* TlCd$_2$Ca$_3$ (Cmmm): r²SCAN permittivity at 633 nm (ε1) -6.7, permittivity at 633 nm (ε2) 9.7